Q: What does CCSD(T)//ωB97X-D3(BJ) give for the gas-phase dissociative ionization e⁻ + Se(NEtMe)(OH) → Se(OH)⁺ + NEtMe + 2 e⁻ (remark: not checked against measurements)?
A: The 0 K thermochemical limit for the reaction is 11.45 eV.

Q: What does ωB97M-V//ωB97X-D3(BJ) give for the gas-phase ion-pair formation e⁻ + BCl3(py) → BCl2(py)⁺ + Cl⁻ + e⁻ (py: pyridine) (remark: not checked against measurements)?
A: The 0 K thermochemical limit for the reaction is 6.15 eV.

Task: estimate the ωB97M-V//ωB97X-D3(BJ) result for the gas-phase dissociative ionization e⁻ + FeH2(CO) → FeH(CO)⁺ + H + 2 e⁻ (remark: not checked against measurements; a ground state's spin is unsure).
Answer: 0 K thermochemical limit for the reaction 9.61 eV

Task: estimate the B2GP-PLYP-D3(BJ)//ωB97X-D3(BJ) result for the dissociative attachment reaction e⁻ + [LiI]2(g) → LiI⁻(g) + LiI(g) (remark: not checked against measurements).
Answer: 0 K thermochemical limit for the reaction 1.29 eV